HSE06 on r2SCAN geometries run on amorphous In-Zn-O with In:Zn = 5:1, Zn atom (neighbours O at 1.89, 1.98 and 2.02 Å; H at 1.69 Å; nearest metal In at 2.88 Å; 1.69 Å from the defect) at interstitial H (charge -1; as H on metal; nearest metals Zn at 1.7 Å, In at 2.0 Å, Zn at 2.5 Å, Zn at 3.2 Å and In at 3.3 Å) (remark: such values missed their lab check; a learned potential made the glass; usually not the lowest form at this charge) finished: ⁶⁷Zn C_Q = 14.8 MHz, electric-field-gradient (EFG) asymmetry η = 0.85